Simulation summary

1. MnCu4In (space group No. 186): GGA-PBEsol magnetic moment per atom 0.70 μ_B/atom
2. corundum-type V2O3: r²SCAN+D3(BJ)-ATM magnetic moment per atom 0.80 μ_B/atom
3. NiAu2 (space group No. 12), (001) facet, 6.7 Å thick film: DFT-LDA magnetic moment per atom 0.11 μ_B/atom
4. VAu8 (space group No. 139), (001) facet, 6.0 Å thick film: HSE12s (remark: not the ground state) magnetic moment per atom 0.34 μ_B/atom
5. Cu2MgZnP4O14 (space group C2): BEEF-vdW magnetic moment per atom 0.09 μ_B/atom
6. epsilon-FeSi, (001) facet, 8.8 Å thick film: r²SCAN magnetic moment per atom 0.76 μ_B/atom
7. Mn4CuO8 (space group No. 12): GGA-PBEsol magnetic moment per atom 0.85 μ_B/atom
8. TiV2Mn (space group Immm), (100) surface, 4.4 Å film: BEEF-vdW (remark: doubtful) magnetic moment per atom 0.50 μ_B/atom